Computed values

Compound & Space group & Method & Remark & Highest zone-center phonon frequency [cm-1] \\
\hline
Sr2HfFeO6 & Fm-3m & SevenNet-0 (machine-learned potential) & without LO-TO splitting & 679 \\